According to rev-vdW-DF2, Ru(CH3NC(CH3)NCH2)(Me-amd)(CO)2 adsorbed on Ru(0001) precovered with 12.6 Si per nm² (1.59 nm² cell, Me-amd: N,N'-dimethylacetamidinate) (remark: this method missed its lab check on clean surfaces; the surface itself rearranges; the layer rearranges into a higher form than its reference, and a lower one may exist; an adsorbed state may be short-lived; the layer has a lower arrangement that the search missed; the search may have missed a lower arrangement of the layer; the clean surface was searched harder than the layer; it binds differently on the clean surface) has a ΔΔE_ads vs. clean surface (positive = weaker binding) of 1.67 eV.

At the r2SCAN+rVV10 level, the reaction Sn(NMe2)4 → Sn(NMe2)3* + NMe2* (dissociative adsorption) on bare monoclinic HfO2(-111) (1.31 nm² cell) (remark: not checked against measurements) shows a ΔE_ads before reaction (negative if bound) of -3.48 eV, a product energy referenced to the separated reactants of -2.96 eV and an energy change from the separated reactants to the product, at the best site located of -3.73 eV.

At the TASK on r2SCAN+rVV10 geometries level, a wurtzite Al0.67Sc0.33N(0001) capacitor with short-circuited Mo(110) electrodes (8 cation planes thick, ordered alloy with zigzag chains of the rarer cation, bcc Mo strained to fit the film, abrupt single-domain model, with Ru in place of the metal of the electrode's first plane at its top interface) (remark: not checked against measurements; an electrode reconstructed) shows a change in mean electron barrier of both interfaces on polarization reversal (Pup − P_down) of -0.33 eV.

At the r2SCAN+rVV10 level, a wurtzite Al0.67Sc0.33N(0001) capacitor with short-circuited Pt(111) electrodes (8 cation planes thick, ordered alloy with zigzag chains of the rarer cation, fcc Pt strained to fit the film, abrupt single-domain model, polarized from bottom to top, with one added H atom in the layer of cation plane 2 from the bottom, one per 55 Å², neutral cell, planes counted from the interface that the polarization points away from) (remark: not checked against measurements) shows a LDOS at EF (cation plane 7) of 0.0088 per eV per cation and a LDOS at EF (cation plane 8) of 0.017 per eV per cation.

At the HSE06 on r2SCAN geometries level, a Ga atom (bonded to 4 O at 1.82 to 1.88 Å) in amorphous InGaZnO_x (In/Ga/Zn molar ratio 1/2/1) (defect-free, quenched sample 6) (remark: such values missed their lab check; a learned potential made the glass) shows a ⁷¹Ga C_Q of 14.6 MHz.

According to HSE06 ΔSCF on r2SCAN+rVV10 geometries, a C atom (in C3H9Sn; bonded to 3 H and Sn; one of 3 alike) of the adsorbed product of the step O-H* + SnMe4 → O-SnMe3* + CH4 on (0001) face of wurtzite-structure ZnO after hydroxylation, carrying 5.6 OH bridges per nm² (coverage 0.92 per nm²) (remark: not checked against measurements; the slab has an unscreened polarization field; the product may have lower forms) has a core-level C 1s binding-energy shift (relative to C bonded to 3 H and Sn in gaseous SnMe4) of -1.19 eV.

At the r2SCAN+rVV10 level, the reaction O-Ta(NtBu)(NEt2)2* + H2O → O-Ta(NtBu)(NEt2)(OH)* + HNEt2 (co-reactant's ligand exchange; following O-H* + Ta(NtBu)(NEt2)3 → O-Ta(NtBu)(NEt2)2* + HNEt2; the grafted Ta is bonded to one O of the surface) on amorphous Ta2O5 surface bearing 4.7 OH groups per nm² (1.27 nm² cell) (remark: this method missed its lab check on barriers; one patch of a glass that a learned potential made; the starting surface has a lower form) shows a forward reaction barrier from the adsorbed state of 0.36 eV, a transition-state energy relative to the separated reactants of -0.41 eV, an Ea,rev (from adsorbed products) of 0.83 eV and an overall energy barrier including desorption (largest rise from any state to a later one) of 0.86 eV.

According to rev-vdW-DF2//r2SCAN+rVV10, the reaction Sr(HCOO)* + F* + HCOOH(g) → Sr(HCOO)2* + HF(g) at a top Sr atom (originally bonded to 7 F) on SrF2(111) (1.29 nm² cell) (remark: not checked against measurements) has a ΔE of ligand uptake of 0.19 eV.